Simulation summary

## amorphous HfO₂ with 6.7 OH groups/nm², Hf atom (bonded to 4 I, and to 2 O of the surface) of intact adsorbed HfI4, coverage 0.84 per nm²
r²SCAN ΔSCF on r²SCAN+rVV10 geometries results
remark: its lab check passed, but had no case like this; one small patch, and a learned potential made the glass; its calibration, in a metal, may not carry over; less sure for a transition metal in a compound
core-level Hf 4f7/2 binding energy (from the vacuum level of the adsorbate-free surface, calibrated to one measured line): 21.39 eV

## amorphous In-Ga-Zn-O (In:Ga:Zn = 4:2:3), In atom (neighbours O at 2.11, 2.12, 2.19, 2.21, 2.25 and 2.44 Å; nearest metal Ga at 3.10 Å; 4.38 Å from the defect) at an O vacancy (charge +1; the missing O was bonded to 1 In, 1 Ga and 1 Zn; nearest metals Ga at 1.7 Å, In at 2.3 Å, Zn at 2.4 Å, In at 2.9 Å and Zn at 3.2 Å)
HSE06 on r²SCAN geometries results
remark: not checked against measurements; a learned potential made the glass; it may ionize in a larger cell; this method's Ga and In couplings were 30 to 70% too small in two measured radicals; the isotropic part lacks core polarization; this form is never the stable one in HSE06
isotropic ¹¹⁵In hyperfine coupling: 54.2 MHz
principal ¹¹⁵In hyperfine value (smallest in size): 53.3 MHz
principal ¹¹⁵In hyperfine value (middle in size): 53.4 MHz
principal ¹¹⁵In hyperfine value (largest in size): 56.0 MHz

## Al substituting for Si at the Σ9 (221)[1-10] symmetric tilt grain boundary in fluorite CoSi2, one solute atom per 1.27 nm²
r2SCAN meta-GGA results
remark: not checked against measurements
Rice-Wang change in the work of separation per solute atom (negative if embrittling) (solute at its most stable site on either fracture surface): 0.32 eV
change in the work of separation per area (solute at its most stable site on either fracture surface): 0.04 J/m²
free-surface segregation energy from a substitutional site in bulk CoSi2 (negative if bound) (solute at its most stable site on either fracture surface): -0.07 eV

## reaction TiCpCl3* + H* → TiCpCl2* + HCl* on Si-terminated C49-TiSi2(021) (axes a < c < b)
harmonic transition-state theory on rev-vdW-DF2 results
remark: this method missed its lab check on barriers; only an estimate, as no saddle converged
log10 of the forward rate constant in s⁻¹ (200 °C, per site at unit coverages): 3.2
log10 of the forward rate constant in s⁻¹ (300 °C, per site at unit coverages): 4.9
log10 of the forward rate constant in s⁻¹ (400 °C, per site at unit coverages): 6.1

## elementary step CF₂C(O)CC(CF)O* + * → CF₂C(O)CCO* + CF* on Cu(111)
RPBE//rev-vdW-DF2 results
activation barrier from the adsorbed reactant: 1.17 eV

## gaseous AsMe2(NHMe), name: dimethyl(methylamino)arsine
ωB97M-V//ωB97X-D3(BJ) results
remark: not checked against measurements
vertical ionization energy: 8.57 eV
adiabatic ionization energy: 7.57 eV

## wurtzite AlN with hafnium substituted on 6.25% of cation sites and a compensating cation-vacancy concentration of 2.08% of cation sites, (0001) film at -3% biaxial strain, one quasi-random Al44Hf3N48 cell
r2SCAN meta-GGA results
remark: the same calculation in HSE06 missed its lab check
computed band gap (counting any defect levels): 3.16 eV

## clean (0001) surface of cobalt, surface Co atom (bonded to 9 Co, and to Mo of the adsorbate; 0.1 Å below the adsorbate-free surface's top heavy atom) beside the adsorbed product of the step MoO2Cl* → MoO2* + Cl* (earlier: MoO2Cl2 dissociates at its bond to Cl), coverage 1.19 per nm²
r²SCAN on r²SCAN+rVV10 geometries results
remark: the product may have lower forms
Bader charge of Co (ground state): -0.22 e
Bader charge of Co (with the core hole, counting its charge): -0.29 e
local spin moment of Co (ground state): 1.57 μB
local spin moment of Co (with the core hole): 0.35 μB